| formula | symmetry | theory | highest infrared-active longitudinal optical mode frequency [cm⁻¹] |
|---|---|---|---|
| Lu3Y5O12 | P1 | r2SCAN meta-GGA | 622 |